HSE06+D3 gives PoO2 in Pbca a computed minimum direct energy gap of 3.54 eV, a computed band gap in the presence of spin-orbit coupling of 2.74 eV, a ρ of 9.40 g cm⁻³ and an energy relative to the most stable decomposition products of 30 meV atom⁻¹. Experimentally, PoO2 (cubic, Fm-3m) has a density of 8.9 g/cm³ (298 K).

HSE06+D3 predicts that BS (boron monosulfide) in P6_3/mmc has a computed minimum direct energy gap of 3.92 eV, a ρ of 2.69 g cm⁻³ and an energy relative to the most stable decomposition products of 8 meV atom⁻¹.

r²SCAN+U, with HSE06's ε∞ predicts that CrVO4 (chromium orthovanadate) in Pmn2_1 has a highest Γ-point phonon frequency including LO–TO splitting of 853 cm⁻¹ and a maximum refractive index n over all polarization directions of 2.81.

perturbation theory (r²SCAN) predicts that Ag2GaInSeTe3 in P1 (temperature: 900, bands: hse06, carriers: holes, doping: 19) has an electronic relative permittivity ε_el provided to AMSET of 9.5.

rev-vdW-DF2 gives S4Ti3 in P-3m1 a formation enthalpy of -1.48 eV per atom.

DFT-r2SCAN predicts that CdGaGeInN4 in P2_1 has a ρ of 6.69 g cm⁻³ and a cohesive energy of 3.90 eV per atom.

DFT-HSE06 gives CuGdO2 in R-3m (temperature: 300) a four-phonon scattering fraction for heat-carrying phonons at 300 K (BTE, HSE06) of 8.6 % and a phonon mean-free-path at a normalised accumulated thermal conductivity of 0.5 at 300 K (Peierls–Boltzmann equation, HSE06) of 216.3 nm.

DFT-r2SCAN predicts that tetrarooseveltite (bismuth(III) arsenate) has a shear modulus G of 43 GPa and a Young modulus of 116 GPa.

r²SCAN, for the best-conducting or the mean polarisation gives AgGaNa3O4V in R3m (wavelength: 633, thickness: 10) an energy of the lowest-lying plasmon mode for the most conducting or the mean polarization of 2.45 eV.

r²SCAN+rVV10 predicts that the (001) face of AlAs2BeK in I-4m2 has a surface energy of 0.42 J/m^2.

r²SCANh gives Hg2K2SSb2Te5 in Pmn2_1 a V/N of 36.8 Å³ per atom.

AMSET without the carriers' screening of phonons (r²SCAN's bands fitted to HSE06's, with spin-orbit coupling) predicts that As2SeTe2 in P2_1/c (temperature: 600, bands: hse06, carriers: electrons, doping: 19) has a S (AMSET, n_e = 10¹⁹ cm⁻³, T = 600 K) of -455 μV/K, a (S²σ)_max (n-type, T = 600 K, AMSET) of 27.9 μW/(cm K²), a maximum n-type power factor along the best axis at 600 K (AMSET) of 40.4 μW/(cm K²) and an AMSET n-type PF_best/PF_worst at 600 K and the optimal doping for the best axis of 2.0.

DFT-HSE06 gives AlCs2InSe4 in C2/c a computed minimum direct energy gap of 2.85 eV.

r²SCAN+U predicts that O8SrThV2 in I-4 has an incompressibility of 132 GPa.

Boltzmann equation in PET-MAD, on a structure that the potential relaxed and DFT didn't gives Ag2CuS4Ta in P-42m (temperature: 300) a MLIP-BTE ⟨κ_lat⟩ at 300 K of 1.42 W/(m K), a highest principal lattice thermal conductivity at 300 K from the Peierls–Boltzmann equation with a machine-learned force field of 1.59 W/(m K), a LTC in the most thermally resistive direction at 300 K from the phonon Boltzmann equation with MLIP force constants of 1.33 W/(m K), a κ_ph anisotropy ratio (max/min, 300 K, MLFF + BTE) of 1.20, an average isotopically pure lattice thermal conductivity at 300 K (BTE, machine-learning potential) of 1.42 W/(m K) and a phonon ⟨Γ/ω⟩ at 300 K (MLIP, BTE) of 4.98 %.

r²SCAN, with HSE06's ε∞ gives trirutile O6Ta2V a highest Γ-point phonon frequency including LO–TO splitting of 831 cm⁻¹.

G0W0 from r²SCAN gives Cu2Zn3Ga in P-3m1 an excited-electron lifetime at 2 eV from one-shot GW of 16.7 fs, an inelastic mean free path (IMFP) of 2 eV electrons from G₀W₀ of 23.6 nm, an inelastic mean free path (IMFP) of 5 eV electrons from G₀W₀ of 5.3 nm, an inelastic lifetime τ of 2 eV holes in the G0W0 approximation of 22.0 fs and an inelastic mean free path (IMFP) of 2 eV holes from G₀W₀ of 24.1 nm.

r²SCAN+rVV10 predicts that TlHg2Cl5 in P21/m has a pressure coefficient of the mean refractive index of 62.76 10⁻³ per GPa, a stress-optical constant C_max of 51 per TPa, a max. AOFM for longitudinal acoustic waves of 207.08 10⁻¹⁵ s³/kg and a largest Brillouin scattering figure of merit n⁷p²/ρv of 1184.3 10⁻⁹ m² s/kg.

r²SCAN+U gives CaNi2O6Pd in Cmmm a shear modulus G of 76 GPa and a Young modulus of 193 GPa.

r²SCAN+U gives Cu2O3Pt2 in I4_1/amd a V/N of 13.5 Å³ per atom.

DFT-r2SCAN gives Zr3TiTe4 in P-6m2 a ρ of 7.33 g cm⁻³, an energy relative to the most stable decomposition products of 44 meV atom⁻¹, a cohesive energy of 4.80 eV per atom and a DOS at the Fermi level of 0.16 per eV per atom.

r²SCAN+rVV10 predicts that CoS2Zn in P-4m2 has a maximum on-site magnetic moment of 2.22 μB, a μ_0M of 0.00 T and a ferromagnetic stabilization energy relative to the lowest competing magnetic order of -172 meV per magnetic atom.

DFT-r2SCAN gives Ti2Pt9Sn in P-3m1 a V/N of 15.5 Å³ per atom.

Boltzmann equation in r²SCAN predicts that Al4O12Si3 in C2/m (temperature: 300) has a lattice thermal conductivity (κ_xx + κ_yy + κ_zz)/3 at 300 K (r2SCAN, BTE) of 29.59 W/(m K), a lowest directional κ_L at 300 K (r2SCAN) of 17.7 W/(m K), a ratio of κ_L in the most conductive direction to that in the least conductive at 300 K (Boltzmann transport, r²SCAN) of 2.75, a mean ratio of phonon line width to phonon frequency at 300 K (DFT-BTE, r2SCAN) of 0.74 % and a Wigner coherence term as a fraction of the total lattice thermal conductivity at 300 K (r2SCAN, Boltzmann transport) of 2.34 %.